Ta₂Fe₄GaAl (P4/mmm, tetragonal) | DFT (PBEsol) | formation energy: -0.4 eV per atom
BaCaTaN3 (C2/c) | r2SCAN meta-GGA | formation energy: -1.4 eV per atom
Mg₂PbN (R-3m, rhombohedral) | r2SCAN meta-GGA | volume: 19 Å³ per atom
LaCu₄P₃ (P4/nmm, tetragonal) | r2SCAN with the coupling to phonons | Sommerfeld coefficient γ in r2SCAN, with any correction for spin-orbit coupling: 3.59 mJ/(mol K²)
Cs4GaAlBi4 (P21/m) | r2SCAN meta-GGA | calculated least direct gap: 1.11 eV
rock salt MgS (Fm-3m, cubic), temperature: 300, grain: 20 | DFT (PBEsol) | lattice thermal conductivity along c at 300 K by the Boltzmann equation in PBEsol: 17.61 W/(m K)
Sr₃CuO₄F (P4/mbm, tetragonal) | r2SCAN+U | density: 5.31 g/cm³ | energy above competing phases: 6 meV/atom
AgGa₂AsS₂ (P-4m2, tetragonal) | r2SCAN meta-GGA | shear modulus: 28 GPa | Young's modulus: 74 GPa
Hg₂SO₄ (P2/c, monoclinic) | r2SCAN+rVV10 (remark: with a line 73% as strong at 189 cm⁻¹) | strongest Raman line between 120 and 400 cm⁻¹: 148 cm⁻¹
Fe₂CoRh(110) surface (Fm-3m, cubic) | r2SCAN meta-GGA | surface energy: 2.3 J/m²
Ti₃C₂Cl (P-3m1, trigonal) | DFT (PBEsol) | magnetic moment: 0.0 μB per atom
post-perovskite CaPtO₃ | r2SCAN meta-GGA | calculated band gap: 1.7 eV